Calculated properties

compound & space group & method & result \\
\hline
Ca$_2$Ni$_6$P$_5$ & I4/mmm, tetragonal & r²SCAN & superconducting gap Δ 0.016 meV; London penetration depth λ$_L$ 56 nm; ξ 3900 nm; electronic heat capacity coefficient renormalised by electron-phonon coupling 22 mJ/(K² mol of formula units); density of states at the Fermi level for both spins 0.54 per eV per atom; ω$_p$ 4.1 eV \\
Zr$_3$S & Cmcm, orthorhombic & r²SCAN & superconducting gap Δ 0.057 meV; London penetration depth λ$_L$ 90 nm; ξ 830 nm; electronic heat capacity coefficient renormalised by electron-phonon coupling 6.6 mJ/(K² mol of formula units); density of states at the Fermi level for both spins 0.49 per eV per atom; ω$_p$ 2.6 eV \\
Zr$_5$CSb$_3$ & P6$_3$/mcm, hexagonal & r²SCAN & superconducting gap Δ 0.77 meV; spread in the pairing gap Δ 50 %; London penetration depth λ$_L$ 120 nm; ξ 38 nm; electronic heat capacity coefficient renormalised by electron-phonon coupling 24 mJ/(K² mol of formula units); density of states at the Fermi level for both spins 0.66 per eV per atom \\
SrPdCuGe2 & I-4m2 & r²SCAN & superconducting gap Δ 0.33 meV; spread in the pairing gap Δ 30 %; London penetration depth λ$_L$ 46 nm; ξ 260 nm; electronic heat capacity coefficient renormalised by electron-phonon coupling 9.3 mJ/(K² mol of formula units); density of states at the Fermi level for both spins 0.48 per eV per atom \\